Calculated properties

MoMn<sub>2</sub>MgO<sub>6</sub> (R3); r2SCAN+U; calculated density 4.89 g/cm3; energy relative to competing phases 34 meV/atom
HgAuSrNaAs<sub>2</sub> (Pmma); r2SCAN+rVV10; calculated density 7.43 g/cm3; energy relative to competing phases 27 meV/atom; cohesive energy 2.96 eV per atom; DOS(E<sub>F</sub>) 0.04 per eV per atom
TcZrO<sub>4</sub> (I-4m2); r²SCAN; calculated density 5.25 g/cm3; energy relative to competing phases 124 meV/atom; cohesive energy 6.47 eV per atom
FeIn<sub>2</sub>O<sub>5</sub>H (P3m1); r2SCAN+rVV10; calculated density 6.01 g/cm3; energy relative to competing phases 37 meV/atom; cohesive energy 4.68 eV per atom
Ga<sub>2</sub>Mn<sub>3</sub>Cr (P4mm); PBEsol; calculated density 8.57 g/cm3; DOS(E<sub>F</sub>) 0.80 per eV per atom
MgSO<sub>3</sub>·5H<sub>2</sub>O (P-1); r2SCAN+rVV10; calculated density 1.93 g/cm3; energy relative to competing phases 36 meV/atom; cohesive energy 3.87 eV per atom
CuIr<sub>6</sub>Ta<sub>7</sub> (P4/mmm); r²SCAN; calculated density 18.76 g/cm3; energy relative to competing phases 63 meV/atom; cohesive energy 7.84 eV per atom; DOS(E<sub>F</sub>) 0.73 per eV per atom
CuAgCsF<sub>5</sub> (C2/c); r2SCAN+U+rVV10; calculated density 5.16 g/cm3; energy relative to competing phases 35 meV/atom
Y<sub>2</sub>Eu<sub>2</sub>Se<sub>5</sub> (C2/m); r²SCAN; calculated density 5.44 g/cm3; energy relative to competing phases 8 meV/atom; cohesive energy 5.07 eV per atom; DOS(E<sub>F</sub>) 0.14 per eV per atom
Mo<sub>2</sub>Cu<sub>2</sub>O<sub>5</sub> (P-1); r²SCAN; calculated density 6.36 g/cm3; energy relative to competing phases 81 meV/atom; cohesive energy 5.26 eV per atom; DOS(E<sub>F</sub>) 0.24 per eV per atom
Pa2OsAl3 (P63/mmc); r²SCAN; calculated density 10.87 g/cm3; cohesive energy 5.72 eV per atom; DOS(E<sub>F</sub>) 0.719 per eV per atom
CrTaO<sub>4</sub> (chromium(III) tantalate) (I4<sub>1</sub>md); r2SCAN+U; calculated density 7.54 g/cm3; energy relative to competing phases -21 meV/atom
MoGa2B (Cmmm); r²SCAN; calculated density 7.46 g/cm3; energy relative to competing phases 162 meV/atom; cohesive energy 4.49 eV per atom; DOS(E<sub>F</sub>) 0.30 per eV per atom
V2NiH6 (C2/m); r²SCAN; calculated density 4.91 g/cm3; energy relative to competing phases 50 meV/atom; cohesive energy 3.25 eV per atom; DOS(E<sub>F</sub>) 0.24 per eV per atom
Mn2MoSi (Fm-3m); PBEsol; calculated density 8.30 g/cm3; energy relative to competing phases 29 meV/atom; DOS(E<sub>F</sub>) 0.53 per eV per atom
TiZn<sub>2</sub>Te<sub>4</sub> (Cm); r2SCAN+rVV10; calculated density 5.91 g/cm3; energy relative to competing phases 37 meV/atom; cohesive energy 3.24 eV per atom; DOS(E<sub>F</sub>) 0.17 per eV per atom